First-principles data

## La2O3 (lanthanum oxide) [P-3m1], A-type structure, pulled in tension along [2-1-10], other stress components fully relaxed
DFT (r2SCAN) results
volume change (at 1% tensile strain): 0.2 %
volume change (at 2.5% tensile strain): 0.5 %
volume change (at 5% tensile strain): 1.2 %

## ZnO (zinc oxide) [P6_3mc], wurtzite, [0001] tension at a fixed hydrostatic pressure of 4 GPa, other stress components relaxed, stress and strain relative to the hydrostatic state
DFT (r2SCAN) results
volume change (at 1% tensile strain): 0.3 %
volume change (at 2.5% tensile strain): 0.7 %
volume change (at 5% tensile strain): 1.3 %
volume change (at 7.5% tensile strain): 2.0 %
volume change (at 10% tensile strain): 3.0 %
volume change (at 12.5% tensile strain): 3.8 %

## Pt (platinum) [Fm-3m], under uniaxial tension along [100], all other stress components relaxed
DFT (r2SCAN) results
remark: a lower, probably false magnetic state was set aside; past the first instability in r2SCAN
volume change (at 22.5% tensile strain): 9.0 %
volume change (at 25% tensile strain): 10.3 %
volume change (at 27.5% tensile strain): 11.8 %
volume change (at 30% tensile strain): 13.3 %
volume change (at 32.5% tensile strain): 14.8 %
volume change (at 35% tensile strain): 16.3 %

## Cu (copper) [Fm-3m], periodically ordered alloy containing 1 Os_Cu per 16 Cu lattice sites, Cu15Os, no net charge, symmetry Im-3m, stretched along [110], other stresses zero
DFT (r2SCAN) results
remark: run without spin, though a magnetic state lies lower at the highest stress
volume change (at 1% tensile strain): 0.3 %
volume change (at 2.5% tensile strain): 0.7 %
volume change (at 5% tensile strain): 1.1 %
volume change (at 6.2% tensile strain): 1.2 %
volume change (at 6.7% tensile strain): 1.3 %
volume change (at 7.5% tensile strain): 1.3 %

## ScN (scandium nitride) [Fm-3m], under uniaxial tension along [111], all other stress components relaxed
DFT (r2SCAN) results
remark: past the first instability in r2SCAN
volume change (at 10% tensile strain): 7.6 %
volume change (at 12.5% tensile strain): 9.8 %
volume change (at 15% tensile strain): 12.0 %
volume change (at 17.5% tensile strain): 14.4 %
volume change (at 20% tensile strain): 17.0 %
volume change (at 22.5% tensile strain): 19.6 %

## Mo3Si [Pm-3n], Cr3Si-type structure, in tension along [100], other stresses relaxed
DFT (r2SCAN) results
volume change (at 1% tensile strain): 0.5 %
volume change (at 2.5% tensile strain): 1.4 %
volume change (at 5% tensile strain): 2.8 %
volume change (at 7.5% tensile strain): 4.2 %
volume change (at 10% tensile strain): 5.7 %
volume change (at 12.5% tensile strain): 7.2 %

## TiAl (titanium aluminide) [P4/mmm], L1_0 structure under a constant hydrostatic tension of 2 GPa, uniaxial tension along [001] with the other stresses relaxed, stress and strain measured from the hydrostatic state
DFT (r2SCAN) results
remark: past the first instability in r2SCAN
volume change (at 5% tensile strain): 2.1 %
volume change (at 7.5% tensile strain): 3.1 %
volume change (at 10% tensile strain): 4.2 %
volume change (at 12.5% tensile strain): 5.3 %
volume change (at 15% tensile strain): 6.7 %
volume change (at 17.5% tensile strain): 8.4 %

## CuAl2 (copper dialuminide) [I4/mcm], C16, [11-1](011) shear, all other σij = 0
DFT (r2SCAN) results
volume change (at 14% shear strain): 1.2 %
volume change (at 17.5% shear strain): 1.8 %
volume change (at 21% shear strain): 2.6 %
volume change (at 22.6% shear strain): 3.0 %
volume change (at 24.5% shear strain): 3.4 %
volume change (at 28% shear strain): 4.5 %